Computed values

HfTiC2, thin film exposing the (100) face, about 10 Å thick ({110} on the underlying cubic axes), with Cr for the outermost Ti | r2SCAN | magnetization M: 0.2 Bohr magnetons per atom
tetragonal Fe3Ga (space group I4/mmm, #139) | LDA | magnetization M: 1.4 Bohr magnetons per atom
monoclinic Mn2Pd3Au6 (space group C2/m, #12), (100) surface, 8.6 Å film | WC | magnetization M: 0.8 Bohr magnetons per atom
tetragonal TbNiSb2 (space group P4/nmm, #129) | HSE06 | magnetization M: 1.5 Bohr magnetons per atom
GdCu2Ge2 (space group I4/mmm), (100) surface, 8.1 Å film | r2SCAN | magnetization M: 1.5 Bohr magnetons per atom
TaVCdBr6 (space group Cm) | LDA | magnetization M: 0.1 Bohr magnetons per atom
iron(II) pyrophosphate, thin film exposing the (010) face, about 12 Å thick | HISS | magnetization M: 0.7 Bohr magnetons per atom
tetragonal Co2CuAl4 (space group I4/mmm, #139), (110) surface, 9.8 Å film | r2SCAN | magnetization M: 0.4 Bohr magnetons per atom
monoclinic CaMnIrO4 (space group P2/m, #10) | AM05 | magnetization M: 0.6 Bohr magnetons per atom
Fe4Ni (space group R-3m), (10-11) surface, 8.4 Å film | PBEsol | magnetization M: 2.1 Bohr magnetons per atom
tetragonal Zr3Fe2Ir (space group P4/mmm, #123), (110) surface, 6.8 Å film | r2SCAN | magnetization M: 0.4 Bohr magnetons per atom
monoclinic Ca2MnBiO6 (space group C2/m, #12), (010) surface, 11.1 Å film | r2SCAN (remark: not the ground state) | magnetization M: 0.3 Bohr magnetons per atom
tetragonal ErTiSi (space group P4/nmm, #129), (100) surface, 4.0 Å film | r2SCAN | magnetization M: 1.4 Bohr magnetons per atom
trigonal uranium sesquinitride (space group P-3m1, #164), (0001) surface, 17.0 Å film | rVV10 | magnetization M: 0.6 Bohr magnetons per atom
tetragonal PuIn (space group P4/mmm, #123), (110) surface, 8.8 Å film | r2SCAN+SOC (remark: doubtful: differences from other cells or methods may come from unequal k-meshes, smearings or other settings) | magnetization M: 2.8 Bohr magnetons per atom
tetragonal FeCo2Ni2 (space group I4mm, #107), (110) surface, 3.5 Å film | r2SCAN | magnetization M: 1.7 Bohr magnetons per atom
CoMn (space group Pm-3m) | r2SCAN | magnetization M: 2.0 Bohr magnetons per atom
CrTi2Te4, thin film exposing the (110) face, about 7 Å thick (on the ordered crystal's own axes), with Se for the outermost Te | PBEsol | magnetization M: 0.5 Bohr magnetons per atom
tetragonal GdOs2Si2 (space group I4/mmm, #139), (100) surface, 6.2 Å film | PBEsol | magnetization M: 1.4 Bohr magnetons per atom
Mn2CoO6 (space group P-31m) | HSE06+D3(BJ) (remark: doubtful) | magnetization M: 0.6 Bohr magnetons per atom
cubic Ti4SnTe8 (space group F-43m, #216) | r2SCAN | magnetization M: 0.3 Bohr magnetons per atom
cubic VCr2Mn (space group F-43m, #216) | r2SCAN+rVV10 (remark: doubtful) | magnetization M: 0.0 Bohr magnetons per atom
Y2Mo2Ge2C, thin film exposing the (100) face, about 9 Å thick (on the ordered crystal's own axes), with Cr for the outermost Mo | HSE06 | magnetization M: 0.7 Bohr magnetons per atom
cubic Ti2CrIr (space group Fm-3m, #225), (110) surface, 6.4 Å film | r2SCAN | magnetization M: 0.6 Bohr magnetons per atom
orthorhombic Fe3Ni4Ga (space group Fmmm, #69) | PBEsol | magnetization M: 1.2 Bohr magnetons per atom
trigonal RhCo2Ni (space group P3m1, #156) | r2SCAN | magnetization M: 1.3 Bohr magnetons per atom
tetragonal GdPdSb2 (space group P4/nmm, #129) | HSE06 | magnetization M: 1.8 Bohr magnetons per atom
tetragonal FeCoNi3 (space group I4mm, #107) | HISS | magnetization M: 1.5 Bohr magnetons per atom
CrZn4 (space group I4/m), (110) surface, 8.4 Å film | HSE12s | magnetization M: 0.8 Bohr magnetons per atom
CoNi2Zn (space group I4/mmm), (100) surface, 5.3 Å film | HSE06 (remark: doubtful: the cells may be in different spin or electronic states, so their differences needn't come from the stated change) | magnetization M: 0.9 Bohr magnetons per atom
tetragonal TbNi2P2 (space group I4/mmm, #139) | PBEsol | magnetization M: 1.2 Bohr magnetons per atom
Hf2VS4Te2 (space group C2/m), sheet, 2 layers | LDA | magnetization M: 0.2 Bohr magnetons per atom